[TASK] V_O + NH near the interface of a-SiO2 on a-InGaZnO4 (model no. 2), 1.3 Å into the a-InGaZnO4 from interface 2 (remark: one site in one model; shallow levels aren't counted; the passivant doesn't stay bonded at the defect; the defect moves or rebonds away from this site; includes a wider rearrangement of the stack; a more oxidized form may be more stable): stable charge with the Fermi level at the VBM of amorphous InGaZnO4 = 6 e
[DFT-r2SCAN] carbon on the oxygen site with added hydrogen near the interface of a-HfO2 on a-InGaZnO4, 1.0 Å into the a-InGaZnO4 from interface 2 (remark: one site in one model; shallow levels aren't counted; the passivant doesn't stay bonded at the defect; includes a wider rearrangement of the stack): stable charge with the Fermi level at the VBM of amorphous InGaZnO4 = 7 e, stable charge with the Fermi level at the CBM of amorphous InGaZnO4 = 5 e